Q: What does PBEsol ΔSCF on r2SCAN+rVV10 geometries give for a Si atom (in SiH3; bonded to 3 H, and to Cl of the surface) of reacted Si2H6 (split into ClH3Si (with Cl from the slab, with no bond to the surface) and SiH3 (on Ge)) on Cl/Si0.5Ge0.5(100)-(2×1) with two Cl per dimer, one on each atom (surface concentration Γ = 0.82 nm⁻²) (remark: its lab check passed, but had no case like this; one random arrangement of the alloy; other products may be lower)?
A: The Si 2p3/2 binding energy (referenced to the vacuum level of the adsorbate-free surface, calibrated to one measured line) is 106.75 eV and the Si 2p3/2 binding energy shift relative to the substrate peak is 1.38 eV.